Calculations on the electron-induced heterolytic cleavage InCl2I → InClI⁺ + Cl⁻ in the gas phase with ωB97M-V//ωB97X-D3(BJ) (remark: not checked against measurements) yield a 0 K thermochemical threshold energy of 7.78 eV.
With HSE06+rVV10 on r2SCAN+rVV10 geometries, we obtain for one Mo adatom on free-standing monolayer 1H-MoS2 with two S vacancies, one per face at the closest possible separation, under 4% biaxial tensile strain (remark: not checked against measurements; assumes that the spin changes freely; leaving the opening costs more) a penetration barrier through the sheet from the landing site of 1.28 eV and a trans-sheet penetration energy barrier measured from the deepest adsorption or binding site of 1.23 eV.